Computed values

r²SCAN run on LuScPd in C2/m finished: E_f = -0.66 eV/atom
r²SCAN run on La5Ge4 in Pnma finished: E_f = -0.95 eV/atom
r²SCAN run on Ir5Si3 in R-3m finished: E_f = -0.64 eV/atom
r²SCAN run on Th16Au15In16 in I-43m finished: E_f = -0.69 eV/atom
r²SCAN run on NiPd4 in I4/m finished: E_f = 0.01 eV/atom
r²SCAN run on Ba4Sr5Mn8TiO27 in R3m finished: E_f = -2.69 eV/atom
r²SCAN run on Y4GaSe3 in Pm-3m finished: E_f = -1.76 eV/atom
GGA-PBEsol run on Ti2TaO2N in Amm2 finished: E_f = -2.23 eV/atom